Task: estimate the MACE-MPA-0 (machine-learned potential) result for AlPt2 (Cmc21).
Answer: modulus of rigidity (Hill average) 33.18 GPa, Young's modulus (Voigt–Reuss–Hill average) 93.73 GPa, Voigt-Reuss-Hill Poisson ratio ν_VRH 0.413, isotropic aggregate V_P 3.861 km/s, v_t (polycrystal) 1.489 km/s and Debye temperature derived from elastic moduli 201.9 K

Q: What does LDA give for AlGa4InN6 (P3m1)?
A: The enthalpy of formation is -0.82 eV/atom.

Task: estimate the SevenNet-0 (machine-learned potential) result for PdPtNi2 (P4/mmm) (remark: without LO-TO splitting).
Answer: highest-frequency Γ mode without LO–TO splitting 224 1/cm

Q: What does r²SCAN give for InSn2Au (I-4m2)?
A: The enthalpy of formation is 0.13 eV/atom.

Q: What does SG4 give for Cd2SrRbKS4 (Cm) (remark: doubtful)?
A: The hole eff. mass (directional harmonic avg.) is 1.023 m_0.

Q: What does r²SCAN give for Rh3HfTi2 (P4/mmm)?
A: The D(E) averaged from about 0.2 eV below to about 0.2 eV above E_F is 0.834 states/eV per atom, the unscreened plasma energy averaged over polarisation directions is 3.798 eV, the in-plane Drude plasma frequency is 4.242 eV, the c-axis Drude plasma frequency is 2.699 eV, the direction-averaged resistivity scaling figure of merit (ρ_0λ) is 12.60 10⁻¹⁶ Ω m² and the basal-plane ρλ is 10.51 10⁻¹⁶ Ω m².

Task: estimate the PBEsol result for ZnBe3S3Se (P3m1).
Answer: lowest Γ-point phonon frequency excluding acoustic modes (imaginary reported as negative) 74.46 1/cm

Task: estimate the TM result for PdPtTi2 (Cmmm) (remark: doubtful: it includes the strain energy of another functional's geometry).
Answer: enthalpy of formation -0.69 eV/atom

Q: What does PBEsol+DMFT give for Fe3VZr2 (R-3m) (at p = 12 GPa)?
A: The largest long-lived d-shell local moment in the paramagnetic state is 0.572 μ_B, the largest instantaneous d-shell magnetic moment is 1.883 μ_B and the quasiparticle mass renormalisation is 1.641.

Q: What does HSE06 give for Sr2BiBr2 (I4/mmm)?
A: The calculated E_g is 0.00 eV.

Task: estimate the PBEsol+DMFT result for ZnAl2Fe9 (P-3m1).
Answer: largest long-lived d-shell local moment in the paramagnetic state 1.783 μ_B and largest instantaneous d-shell magnetic moment 2.319 μ_B

Task: estimate the LDA result for Al2GaInSb4 (P-4m2).
Answer: bulk modulus B_0 54 GPa

Task: estimate the PBEsol result for Mn2As (P4/nmm) (uniaxial strain ∥ [100]: +2%).
Answer: net magnetization 1.62 μB/atom

Q: What does LC-ωPBE give for MgCd3S4 (C2/m) (remark: without LO-TO splitting)?
A: The highest-frequency Γ mode without LO–TO splitting is 310 1/cm.

Q: What does HSE06 give for TiV2Cr (P4/mmm)?
A: The calculated E_g is 0.00 eV.

Q: What does LDA give for Zn2PbGeP4 (I-4)?
A: The calculated E_g is 0.55 eV.

Q: What does r²SCAN give for InZnRh2V2 (P4mm)?
A: The highest Gamma-point phonon wavenumber of the calculated cell is 327.9 1/cm and the excess enthalpy over a mechanical mixture of P4/nmm VRhZn and P4/nmm VRhIn is 50.44 meV per atom.

Q: What does r²SCAN give for BiLaO2S (P3m1)?
A: The lowest Γ-point phonon frequency excluding acoustic modes (imaginary reported as negative) is 71.45 1/cm.

Q: What does PBEsol give for SnNb3S8 (P-3m1)?
A: The D(E) averaged from about 0.4 eV below to about 0.4 eV above E_F is 0.461 states/eV per atom.

Task: estimate the AK13 result for AlInS2 (C2/c).
Answer: conduction-band effective mass 0.24 m_0

Q: What does r²SCAN give for CuPdLa2Ge2 (P-6m2) (uniaxial strain ∥ [1-100]: +0.8%)?
A: The D(E) averaged from about 0.2 eV below to about 0.2 eV above E_F is 0.513 states/eV per atom, the energy difference ΔE with respect to the unstrained lattice is 0.550 meV per atom and the uniaxial stress (+ tensile, − compressive) is 0.869 GPa.

Task: estimate the PBEsol result for InAlO2 (I4mm).
Answer: C33 178.6 GPa, C44 31.74 GPa and Voigt-Reuss-Hill Poisson ratio ν_VRH 0.347

Task: estimate the PBEsol result for Ga3PtPd2Mg3 (P-62m).
Answer: cell volume per atom 16.3 Å³ per atom

Task: estimate the r²SCAN result for Ga2Cu4Y (I4/mmm).
Answer: enthalpy of formation -0.29 eV/atom

Task: estimate the PBEsol result for SnNi4Y (Cmmm).
Answer: cell volume per atom 14.8 Å³ per atom

Task: estimate the MACE-MPA-0 (machine-learned potential) result for FePbO3 (Pm-3m).
Answer: lowest Γ-point phonon frequency excluding acoustic modes (imaginary reported as negative) -86.56 1/cm

Task: estimate the OFR2 result for Hf4AsGaN2 (P-6m2) (remark: doubtful: it includes the strain energy of another functional's geometry).
Answer: enthalpy of formation -1.33 eV/atom

Task: estimate the PBEsol+DMFT result for VMg4O5 (I4/m) (remark: not the ground state).
Answer: largest long-lived d-shell local moment in the paramagnetic state 2.922 μ_B and largest instantaneous d-shell magnetic moment 2.994 μ_B

Task: estimate the DD-RSH-CAM+SOC result for Cs3H2F (Immm) (+0.75% biaxial strain in the (001) plane).
Answer: calculated E_g 5.47 eV

Task: estimate the TASK result for RbAlIn2I6 (R3).
Answer: calculated E_g (direct) 2.853 eV

Q: What does HSE06 give for KBaSb (F-43m)?
A: The calculated E_g is 1.78 eV.

Task: estimate the LDA result for In2Mg2Ba (I4/mmm) (constrained to the BaMg2Au2 lattice).
Answer: calculated E_g 0.00 eV